| Compound | Case | Method | Remark | Result |
|---|---|---|---|---|
| surface reaction Al(CH3)ClF_ads → Al(CH3)Cl_ads + F_ads on RhAl(110), Al/Rh termination | - | rev-vdW-DF2 | - | d(Al–F) at the transition state for the bond being cleaved 3.12 Å; magnitude of the TS imaginary frequency with the slab atoms held fixed 71 1/cm; q_ads(TS), net Bader charge -0.40 e; ΔZPE‡ (forward) -0.03 eV |
| reaction Al(CH3)3F* → Al(CH3)3* + F* on Al-terminated RuAl(100) precovered with 16.7 F per nm² | slab cell with a surface area of 1.07 nm² | rev-vdW-DF2 | the barrier may be far too high, as the path may not begin at the reactant's lowest pose; the saddle has no imaginary mode on a rigid slab; the surface itself rearranges; the layer rearranges into a higher form than its reference, and a lower one may exist; the search may have missed a lower arrangement of the layer | d(Al–F) at the transition state for the bond being cleaved 2.17 Å; q_ads(TS), net Bader charge -0.65 e; ΔZPE‡ (forward) 0.00 eV |